## trigonal Ba3NiTa2O9 [P-3m1, No. 164]
BLYP results
remark: in its own antiferromagnetic order
magnetic moment: 0.0 μB per atom

## mcconnellite (CuCrO2)
rev-vdW-DF2 results
remark: in its own antiferromagnetic order
magnetic moment: 0.0 μB per atom

## tetragonal CeB4 [P4/mbm, No. 127]
HSE06+D3 results
magnetic moment: 0.2 μB per atom

## orthorhombic Ni3V2O8 [Cmce, No. 64]
RPBE results
magnetic moment: 0.2 μB per atom

## hexagonal Laves phase YOs2
optB86b-vdW results
magnetic moment: 0.0 μB per atom

## B2 ZrRu [Pm-3m]
DFT (LDA) results
magnetic moment: 0.0 μB per atom

## T′-Nd2CuO4 [I4/mmm, No. 139]
DFT (PBE) results
remark: 4f moments left out
magnetic moment: 0.0 μB per atom

## monoclinic TlCr5Se8 [C2/m, No. 12]
PBE+D3 results
remark: D3 may have made this false; in its own antiferromagnetic order
magnetic moment: 0.0 μB per atom